| crystal | space group | case | functional | remark | result |
|---|---|---|---|---|---|
| Ta2C | P-3m1 | Ru on C's site, rich limits set by the pure elements or spontaneous vacancies, ignoring other compounds | RPBE on r2SCAN geometries | not checked against measurements | E_sol(Ru), Ta-rich, μ_Ru = E_bulk(Ru) 4.79 eV; E_sol(Ru), C-rich, μ_Ru = E_bulk(Ru) 6.78 eV |
| gaseous TeH(vinyl) | - | name: hydrido(vinyl)tellurium | binary-encounter-Bethe (BEB) theory on Hartree-Fock orbitals with an ωB97M-V threshold | not checked against measurements | total cross section for ionization by electron impact at 70 eV 10.4 Å²; total cross section for ionization by electron impact at 100 eV 9.68 Å²; total cross section for ionization by electron impact at 200 eV 7.24 Å²; total cross section for ionization by electron impact at 500 eV 4.06 Å²; total cross section for ionization by electron impact at 1000 eV 2.42 Å² |